The complex formed by a scandium substitutional on gallium and a gallium monovacancy (Sc_Ga–V_Ga) in wurtzite GaN (overall spin moment 1 μB when the defect charge is -2, 0 μB when it is -3) was studied in HISS (remark: such values missed their lab check), where its FWHM at 0 K of the luminescence from electron capture by a centre of charge -2 equals 0.46 eV and its full width at half maximum of the emission band at 0 K for hole capture at charge -3 equals 0.44 eV.
Within harmonic transition-state theory on RPBE//rev-vdW-DF2, N(CH₃)₃* → CH₃N(CH₂)CH₃* + H* on Co(0001) is found to have a decadic logarithm of the forward rate coefficient in s⁻¹ at 200 °C of 2.9, a decadic logarithm of the forward rate coefficient in s⁻¹ at 300 °C of 4.6, a decadic logarithm of the forward rate coefficient in s⁻¹ at 400 °C of 5.8, a log10 of the reverse reaction rate per site in s⁻¹ at unit coverages and 300 °C of 5.4 and a log10 of the probability of reaction per surface impingement from the gas at 300 °C of -13.5.
Rb₂SbBr₆ [Fm-3m] (after r2SCAN structural relaxation) was studied in r2SCAN + SOC + Boltzmann transport with a constant relaxation time (remark: the same calculation in r2SCAN missed its lab check on Hall coefficients for a constant mean free path; without dispersion, so weakly bound layers or chains may lie too far apart), where its ordinary RH at 295 K (low-field limit, negative if electron-like) equals -10.3 ×10⁻¹⁰ m³/C.
Within r2SCAN+rVV10, a surface O atom (bonded to 2 Zn, and to B of the adsorbate; accepting an H bond from O; 1.2 Å below the adsorbate-free surface's top heavy atom) beside intact adsorbed BCl3 on amorphous InGaZnO4 with 6.9 OH per nm² (coverage 0.86 per nm²) (remark: one small patch, and a learned potential made the glass; the surface is metastable, as it has a lower form; a bond of the surface opens) is found to have a distance from O to its nearest bonded Zn neighbour of 1.94 Å, a maximum O–Zn bond length of 2.00 Å, a r(O_surf–B_ads) of 1.37 Å and an acceptor···H separation in the H bond accepted from O–H of 2.04 Å.
Within HSE06 on r2SCAN geometries, an O atom (bonded to 1 In and 2 Ga at 1.88 to 2.11 Å) in amorphous 2:2:1 indium-gallium-zinc oxide (quenched sample no. 7, free of defects) (remark: such values missed their lab check; a learned potential made the glass) is found to have a ¹⁷O quadrupolar coupling constant C_Q of 4.73 MHz.
CHF₃ on Rh(111) was studied in rev-vdW-DF2, where its ΔZPE_ads equals 0.01 eV, its q_ads (Bader) equals -0.05 e, its adsorption-induced work function change at a coverage of one adsorbate per 1.01 nm² equals 0.21 eV and its largest harmonic frequency of the adsorbed species equals 2969 cm-1.
Within harmonic transition-state theory on RPBE//rev-vdW-DF2, the reaction Co(tmeda)Cl2* + Al(C2H5)2* → Co(tmeda)Cl* + Al(C2H5)2Cl* on Al/Co-terminated CoAl(110) (tmeda: tetramethylethylenediamine) (remark: may include the slab's own magnetism; only an estimate, as no saddle converged) is found to have a log10(kf/s⁻¹) at 200 °C, per site at unit coverages of 2.5, a log10(kf/s⁻¹) at 300 °C, per site at unit coverages of 4.1 and a log10(kf/s⁻¹) at 400 °C, per site at unit coverages of 5.3.
Within PBEsol on HSE06 geometries, the complex formed by a carbon substitutional on silicon and an oxygen substitutional on nitrogen (C_Si–O_N) in beta-Si₃N₄ [P6₃/m] (charge 0, spin 1/2, on the N site with 3 Si at a mean 1.73 Å, about Cs symmetry, nucleus: Si with 4 N at 1.72 to 1.76 Å, 2.72 Å from the atom with the most spin, mean of 2 alike) is found to have a spin density integrated over the atom's Voronoi cell of 0.013 electrons.
gaseous Mo(iPrCp)H2 (name: dihydrido(isopropylcyclopentadienyl)molybdenum) was studied in r2SCAN-D4//ωB97X-D3(BJ) (remark: not checked against measurements; a ground state's spin is unsure), where its electron affinity (adiabatic) equals 1.10 eV and its first VDE of the corresponding monoanion equals 1.26 eV.
fcc Al (after r2SCAN structural relaxation) was studied in PBEsol, where its specific Sharvin conductance, (001) plane equals 1.54 ×10¹⁵ S/m², its specific Sharvin conductance, (110) plane equals 1.45 ×10¹⁵ S/m² and its specific Sharvin conductance, (111) plane equals 1.47 ×10¹⁵ S/m².
Within RPBE on rescaled r2SCAN geometries, a free-standing 0.58 nm diameter [110] nanowire of WSi2 [I4/mmm] (9 atoms per repeat, as W3Si6, 300 K, current along the wire) (remark: not checked against measurements; partly reconstructed from the ideal cut) is found to have a ballistic conductance Gb of 4.27 G₀, an area-normalized ballistic conductance of 1.22 ×10¹⁵ S/m², a bulk-normalized ballistic conductance per area of 9.18, a CRTA conductivity divided by the bulk value at identical τ of 6.86 and a relative contribution of the majority spin channel to the total ballistic conductance of 58 %.
Within DD-PBE0 + transition-state theory with r2SCAN prefactors, an O vacancy filled by one H in amorphous In-Ga-Zn oxide, In:Ga:Zn atomic ratio 5:1:6 (per-site values, averaged) (remark: a learned potential made the glass; not checked against measurements; in r2SCAN it would probably ionise first at some sites) is found to have a log10(rate/s⁻¹) at T = 100 °C, metal-bound H hopping to another metal by the lowest-barrier path, charge +1 of -5.6, a log10(rate/s⁻¹) at T = 250 °C, metal-bound H hopping to another metal by the lowest-barrier path, charge +1 of -0.3 and a log10(rate/s⁻¹) at T = 400 °C, metal-bound H hopping to another metal by the lowest-barrier path, charge +1 of 2.6.
Within a collision-limit estimate on CCSD(T)//PBE0-D3(BJ), the gas-phase reaction TiCl3(OEt) → TiCl3 + OEt (remark: not checked against measurements) is found to have a log10 of the upper limit to the high-pressure-limit rate constant (s⁻¹) at 200 °C of -26.3, a log10 of the upper limit to the high-pressure-limit rate constant (s⁻¹) at 300 °C of -18.3 and a log10 of the upper limit to the high-pressure-limit rate constant (s⁻¹) at 400 °C of -12.7.
Within r2SCAN-D4//ωB97X-D3(BJ), gas-phase negative ion formation via e⁻ + RuH(PF₃)₄ → Ru(PF₃)₄⁻ + H (remark: not checked against measurements) is found to have a thermodynamic threshold energy at 0 K of -0.17 eV.
S on F's site in rutile MgF2 [P42/mnm] (with the pure elements as reservoirs) was studied in HSE06 (remark: a lower state may be missing; an unsure finite-size correction; not checked against measurements), where its formation energy at the VBM for charge state +5 equals -2.04 eV.
Within r2SCAN+rVV10//rev-vdW-DF2, O adlayer on the Al-terminated Al₃Ta(110) surface (1.4 nm² surface supercell) (remark: not checked against measurements; the surface itself rearranges; at best metastable in rev-vdW-DF2; may be far too high, as forms that rebuild the surface were set aside) is found to have an adlayer formation energy per adsorbate at 22.2/nm², with gas-phase O₂ as the reference state of -4.31 eV.